First-principles data

[GGA-PBEsol] Ca2Zn4AlSi3 [C222] (remark: without LO-TO splitting): maximum zone-center phonon frequency (no LO-TO splitting) = 308 cm⁻¹
[GGA-PBEsol] TiNb2Si2 [P4/mbm], -0.75% biaxial strain in the (001) plane: calculated band-gap energy = 0.00 eV